First-principles data

- Ca2ZnGe (Amm2): r2SCAN E_f -0.53 eV/atom
- Eu2ON (P4/mmm): HSE06 E_f -1.73 eV/atom
- monoclinic CrFe3O6 (C2): r²SCAN+U E_f -1.78 eV/atom
- triclinic Fe4Li5O8 (P1): r2SCAN E_f -1.84 eV/atom
- orthorhombic ZrMn7O12 (Immm): r2SCAN E_f -2.18 eV/atom
- Ca4Fe3CrO8 (P-42m): r2SCAN E_f -2.35 eV/atom
- FeRuPt6 (Pm-3m): r2SCAN E_f -0.13 eV/atom
- monoclinic Bi2CrCsSb (Pm): r2SCAN E_f -0.17 eV/atom